We ran r²SCAN ΔSCF on r²SCAN+rVV10 geometries on a Zr atom (in C7H11NZr; bonded to N and 5 C, and to 3 O of the surface) of the adsorbed product of the step O-H* + O-Zr(C5H5)(NMe2)2* → (O)2Zr(C5H5)(NMe2)* + HNMe2 (earlier: ZrCp(NMe2)3 binds at O-H and loses NMe2 as HNMe2) on hydroxylated (-111) surface of monoclinic ZrO2 with 4.5 bridging OH groups per nm² (θ = 0.75 nm⁻²) (remark: not checked against measurements; the product may have lower forms; less sure for a transition metal in a compound) and found that its core-level Zr 3d5/2 binding-energy shift (relative to Zr bonded to 3 N and 5 C in gaseous ZrCp(NMe2)3) is 0.12 eV, its initial-state part of the Zr 3d5/2 shift (relative to Zr bonded to 3 N and 5 C in gaseous ZrCp(NMe2)3) is 0.93 eV and its final-state (screening) part of the Zr 3d5/2 shift (relative to Zr bonded to 3 N and 5 C in gaseous ZrCp(NMe2)3) is -0.81 eV.